DFT results

crystal  symmetry  case  theory  result
Ru2BiO6  P-31m  (0001) surface, terminated by a half layer of Bi, with 3 O beneath  r²SCAN  isotropic surface stress f (tensile positive) -0.2 N/m
Ag2PO3F  C2/c  carbon-for-oxygen substitution, site 8f at 0.18 0.34 0.32  HSE  (1+/0) level relative to the valence band maximum 0.52 eV; donor ionization energy (1+/0) 2.15 eV; acceptor ionization energy (0/1−) 1.72 eV; (0/1−) level's depth below the conduction band minimum 0.96 eV; (1−/2−) level relative to the valence band maximum 2.63 eV; (1−/2−) level's depth below the conduction band minimum 0.04 eV
LaTi2Ir2  I4/mmm  (101) surface, ending in La over Ti  r²SCAN  electron work function 2.55 eV
Zn2La2O5  Pnma  vacant zinc site, site 4c at 0.04 0.25 0.95  r2SCAN with HSE06 band edges  acceptor ionization energy (0/1−) 0.02 eV; (0/1−) level's depth below the conduction band minimum 3.38 eV; (1−/2−) level relative to the valence band maximum 0.09 eV; (1−/2−) level's depth below the conduction band minimum 3.31 eV